Computed values

porous low-k organosilicate glass (SiCOH) with two methyl groups per three Si atoms (simulated as Si$_{27}$C$_{18}$O$_{45}$H$_{54}$), one Ar atom, one amorphous cell, at the diffusion path's bottleneck, nearest atom 2.94 Å from its center in the gas-free matrix, minimum penetrant–matrix distance Ar–H 2.98 Å | PBE0-D3(BJ) on r2SCAN+rVV10 geometries (remark: not checked against measurements; the glass is a bond-switching model) | barrier to permeation (highest point of the easiest path through the glass, relative to the free gas): -0.13 eV | barrier to diffusion (highest point of the easiest path through the glass, relative to the lowest site): 0.06 eV
amorphous SiOCN with 11 at.% H (Si$_{40}$O$_{40}$N$_{18}$C$_{10}$H$_{14}$ model), one H2 molecule | r2SCAN on r2SCAN+rVV10 geometries (remark: not checked against measurements; the glass is a bond-switching model; in some cells the top is approximate, as no saddle converged, or one of the path's saddles is unconfirmed, so the barrier may be too low) | barrier to permeation (highest point of the easiest path through the glass, relative to the free gas, median over 5 cells): 0.31 eV | barrier to diffusion (highest point of the easiest path through the glass, relative to the lowest site, median over 5 cells): 0.36 eV
Si$_4$O$_5$N$_2$ in non-crystalline form, one H2O molecule, at the bottleneck of one simulation cell, within a ring of 6 Si, 1 N and 5 O, centered 1.91 Å from the nearest atom of the unperturbed glass, shortest contact H···O 1.88 Å | PBE0-D3(BJ) on r2SCAN+rVV10 geometries (remark: not checked against measurements; a learned potential made the glass; for the intact gas, which may also react with the glass) | barrier to permeation (highest point of the easiest path through the glass, relative to the free gas): 0.78 eV | barrier to diffusion (highest point of the easiest path through the glass, relative to the lowest site): 1.36 eV
a-SiO_x with x = 1.75 (simulation cell: Si$_{40}$O$_{70}$), one Ar atom, at the bottleneck of one simulation cell, within a ring of 7 Si and 7 O, centered 1.96 Å from the nearest atom of the unperturbed glass, shortest contact Ar···O 2.60 Å | r2SCAN on r2SCAN+rVV10 geometries (remark: not checked against measurements; the glass is a bond-switching model) | barrier to permeation (highest point of the easiest path through the glass, relative to the free gas): 1.39 eV | barrier to diffusion (highest point of the easiest path through the glass, relative to the lowest site): 1.48 eV
amorphous SiO2 of low density, one CO2 molecule, at one cell's bottleneck, in a ring of 12 Si and 12 O atoms, centred 2.91 Å from the nearest atom of the undisturbed glass, closest contact O to O 2.93 Å | r2SCAN+rVV10 (remark: not checked against measurements; the glass is a bond-switching model; one of the path's saddles is unconfirmed, so the barrier may be too low; the top is approximate, as no saddle converged) | barrier to permeation (highest point of the easiest path through the glass, relative to the free gas): -0.32 eV | barrier to diffusion (highest point of the easiest path through the glass, relative to the lowest site): 0.12 eV | zero-point correction to the barrier to permeation: 0.02 eV
a-SiCN:H (39 at.% H, Si$_{36}$N$_{22}$C$_{28}$H$_{54}$), one Kr atom, one amorphous cell, at the diffusion path's bottleneck, nearest atom 1.34 Å from its center in the gas-free matrix, minimum penetrant–matrix distance Kr–H 2.40 Å | rev-vdW-DF2 on r2SCAN+rVV10 geometries (remark: not checked against measurements; the glass is a bond-switching model) | barrier to permeation (highest point of the easiest path through the glass, relative to the free gas): 2.26 eV | barrier to diffusion (highest point of the easiest path through the glass, relative to the lowest site): 2.60 eV
AlN in non-crystalline form, one He atom, diffusion bottleneck in one simulation cell, ring of 4 Al + 4 N, center 1.82 Å from the nearest unperturbed host atom, closest contact d(He–Al) = 1.96 Å | r2SCAN on r2SCAN+rVV10 geometries (remark: not checked against measurements; a learned potential made the glass) | barrier to permeation (highest point of the easiest path through the glass, relative to the free gas): 2.49 eV | barrier to diffusion (highest point of the easiest path through the glass, relative to the lowest site): 1.78 eV
FSG dielectric (SiOF) with [F] = 7 at.% (Si$_{36}$F$_8$O$_{68}$), one H2O molecule, at the bottleneck of one simulation cell, within a ring of 8 Si and 8 O, centered 2.32 Å from the nearest atom of the unperturbed glass, shortest contact H···O 1.85 Å | rev-vdW-DF2 on r2SCAN+rVV10 geometries (remark: not checked against measurements; the glass is a bond-switching model) | barrier to permeation (highest point of the easiest path through the glass, relative to the free gas): -0.03 eV | barrier to diffusion (highest point of the easiest path through the glass, relative to the lowest site): 0.37 eV
a-SiN:H with 20 at.% H (Si$_{44}$N$_{62}$H$_{26}$ model), one N2 molecule, passing through one cell's bottleneck ring (8 Si, 8 N), centered 1.37 Å from the nearest glass atom before insertion, nearest contact N···H = 2.02 Å | rev-vdW-DF2 on r2SCAN+rVV10 geometries (remark: not checked against measurements; the glass is a bond-switching model; for the intact gas, which may also react with the glass) | barrier to permeation (highest point of the easiest path through the glass, relative to the free gas): 2.18 eV | barrier to diffusion (highest point of the easiest path through the glass, relative to the lowest site): 2.00 eV
organosilicate glass (SiCOH) with one methyl group to each Si (modelled as Si22C22O33H66), one Ar atom, at one cell's bottleneck, centred 2.17 Å from the nearest atom of the undisturbed glass, closest contact Ar to H 2.64 Å | PBE0-D3(BJ) on r2SCAN+rVV10 geometries (remark: not checked against measurements; the glass is a bond-switching model) | barrier to permeation (highest point of the easiest path through the glass, relative to the free gas): 0.31 eV | barrier to diffusion (highest point of the easiest path through the glass, relative to the lowest site): 0.48 eV
organosilicate glass (SiCOH) with CH2 as a quarter of its bridges (modelled as Si32C16O48H32), one Xe atom | rev-vdW-DF2 on r2SCAN+rVV10 geometries (remark: not checked against measurements; the glass is a bond-switching model) | barrier to permeation (highest point of the easiest path through the glass, relative to the free gas, median over 5 cells): 1.56 eV | barrier to diffusion (highest point of the easiest path through the glass, relative to the lowest site, median over 5 cells): 1.70 eV
phosphosilicate glass (PSG) with P:Si = 1:8 (Si$_{32}$P$_4$O$_{74}$ model), one CH4 molecule, at the bottleneck of one simulation cell, within a ring of 9 Si, 1 P and 10 O, centered 2.23 Å from the nearest atom of the unperturbed glass, shortest contact H···O 2.01 Å | PBE0-D3(BJ) on r2SCAN+rVV10 geometries (remark: not checked against measurements; the glass is a bond-switching model) | barrier to permeation (highest point of the easiest path through the glass, relative to the free gas): 1.17 eV | barrier to diffusion (highest point of the easiest path through the glass, relative to the lowest site): 1.27 eV
a-SiCN:H (21 at.% H, Si$_{46}$N$_{32}$C$_{26}$H$_{28}$), one H2O molecule, at the diffusion bottleneck of one model cell, within a ring of 9 silicon, 4 carbon and 5 nitrogen atoms, centred 1.42 Å from the nearest atom of the undistorted glass, with a closest contact of 1.71 Å between H and H | rev-vdW-DF2 on r2SCAN+rVV10 geometries (remark: not checked against measurements; the glass is a bond-switching model; for the intact gas, which may also react with the glass) | barrier to permeation (highest point of the easiest path through the glass, relative to the free gas): 1.50 eV | barrier to diffusion (highest point of the easiest path through the glass, relative to the lowest site): 2.11 eV
Al$_2$O$_3$ in non-crystalline form, one Kr atom | r2SCAN on r2SCAN+rVV10 geometries (remark: not checked against measurements; a learned potential made the glass; in some cells the gas only turns or shifts at the saddle, or one of the path's saddles is unconfirmed, so the barrier may be too low, or a lower path may be missing, or the top is approximate, as no saddle converged) | barrier to permeation (highest point of the easiest path through the glass, relative to the free gas, median over 5 cells): 6.81 eV | barrier to diffusion (highest point of the easiest path through the glass, relative to the lowest site, median over 5 cells): 4.68 eV
Si$_3$N$_4$ in non-crystalline form, one Kr atom, at the bottleneck of one simulation cell, within a ring of 6 Si and 6 N, centered 1.71 Å from the nearest atom of the unperturbed glass, shortest contact Kr···N 2.45 Å | r2SCAN+rVV10 (remark: not checked against measurements; a learned potential made the glass; bonds of the glass change) | barrier to permeation (highest point of the easiest path through the glass, relative to the free gas): 8.66 eV | barrier to diffusion (highest point of the easiest path through the glass, relative to the lowest site): 7.04 eV | zero-point correction to the barrier to permeation: 0.03 eV
amorphous TiO2, one He atom, at one cell's bottleneck, in a ring of 6 Ti and 6 O atoms, centred 1.34 Å from the nearest atom of the undisturbed glass, closest contact He to O 2.02 Å | r2SCAN on r2SCAN+rVV10 geometries (remark: not checked against measurements; a learned potential made the glass; bonds of the glass change) | barrier to permeation (highest point of the easiest path through the glass, relative to the free gas): 1.53 eV | barrier to diffusion (highest point of the easiest path through the glass, relative to the lowest site): 1.38 eV
amorphous SiBCN with 8 at.% H (Si$_{28}$B$_{24}$N$_{54}$C$_8$H$_{10}$ model), one CO molecule, in the ring of 7 Si, 2 B and 9 N atoms forming one cell's bottleneck, centered 1.65 Å from the closest atom of the undeformed glass, with a closest contact of 1.93 Å between C and H | rev-vdW-DF2 on r2SCAN+rVV10 geometries (remark: not checked against measurements; the glass is a bond-switching model; for the intact gas, which may also react with the glass) | barrier to permeation (highest point of the easiest path through the glass, relative to the free gas): 0.68 eV | barrier to diffusion (highest point of the easiest path through the glass, relative to the lowest site): 1.08 eV
hydrogenated amorphous carbon (a-C:H, 36 at.% H, C$_{96}$H$_{54}$ cell), one triplet O2 molecule, bottleneck in one amorphous cell, ringed by 17 C atoms, centred 1.63 Å from the closest atom of the unperturbed matrix, shortest contact d(O–H) = 1.96 Å | r2SCAN+rVV10 (remark: not checked against measurements; the glass is a bond-switching model; the search can miss sites where the gas takes an electron or reacts; a lower path may be missing) | barrier to permeation (highest point of the easiest path through the glass, relative to the free gas): 1.36 eV | barrier to diffusion (highest point of the easiest path through the glass, relative to the lowest site): 1.64 eV | zero-point correction to the barrier to permeation: 0.05 eV
Al$_3$O$_3$N in non-crystalline form, one H2 molecule, at the bottleneck of one simulation cell, within a ring of 5 Al, 2 N and 3 O, centered 1.67 Å from the nearest atom of the unperturbed glass, shortest contact H···O 1.71 Å | PBE0-D3(BJ) on r2SCAN+rVV10 geometries (remark: not checked against measurements; a learned potential made the glass; bonds of the glass change; for the intact gas, which may also react with the glass) | barrier to permeation (highest point of the easiest path through the glass, relative to the free gas): 2.04 eV | barrier to diffusion (highest point of the easiest path through the glass, relative to the lowest site): 1.71 eV
organosilicate glass (SiCOH) with CH3/Si = 1/3 (Si$_{30}$C$_{10}$O$_{55}$H$_{30}$ model), one N2 molecule, one amorphous cell, at the diffusion path's bottleneck, nearest atom 1.34 Å from its center in the gas-free matrix, minimum penetrant–matrix distance N–H 2.47 Å | rev-vdW-DF2 on r2SCAN+rVV10 geometries (remark: not checked against measurements; the glass is a bond-switching model) | barrier to permeation (highest point of the easiest path through the glass, relative to the free gas): 0.69 eV
amorphous Al2SiO5, one Ar atom | r2SCAN+rVV10 (remark: not checked against measurements; a learned potential made the glass) | barrier to permeation (highest point of the easiest path through the glass, relative to the free gas, median over 5 cells): 2.92 eV | barrier to permeation with zero-point energy (highest point of the easiest path through the glass, relative to the free gas, median over 5 cells): 2.96 eV
Ta$_2$O$_5$ in non-crystalline form, one Ar atom, at the bottleneck of one simulation cell, within a ring of 5 Ta and 5 O, centered 0.56 Å from the nearest atom of the unperturbed glass, shortest contact Ar···O 2.55 Å | r2SCAN on r2SCAN+rVV10 geometries (remark: not checked against measurements; a learned potential made the glass; bonds of the glass change) | barrier to permeation (highest point of the easiest path through the glass, relative to the free gas): 3.27 eV | barrier to diffusion (highest point of the easiest path through the glass, relative to the lowest site): 2.73 eV
amorphous silicon oxycarbide with 9% C and no H (modelled as Si42C10O64), one triplet O2 molecule, at one cell's bottleneck, in a ring of 12 Si, 1 C and 11 O atoms, centred 2.94 Å from the nearest atom of the undisturbed glass, closest contact O to O 2.63 Å | r2SCAN on r2SCAN+rVV10 geometries (remark: not checked against measurements; the glass is a bond-switching model; the search can miss sites where the gas takes an electron or reacts; the barrier is only a lower bound for its path) | barrier to permeation (highest point of the easiest path through the glass, relative to the free gas): 0.21 eV | barrier to diffusion (highest point of the easiest path through the glass, relative to the lowest site): 0.30 eV
HfO$_2$ in non-crystalline form, one N2 molecule, at the bottleneck of one simulation cell, within a ring of 4 Hf and 4 O, centered 1.88 Å from the nearest atom of the unperturbed glass, shortest contact N···O 2.24 Å | PBE0-D3(BJ) on r2SCAN+rVV10 geometries (remark: not checked against measurements; a learned potential made the glass; bonds of the glass change; for the intact gas, which may also react with the glass; a lower path may be missing) | barrier to permeation (highest point of the easiest path through the glass, relative to the free gas): 4.25 eV | barrier to diffusion (highest point of the easiest path through the glass, relative to the lowest site): 2.74 eV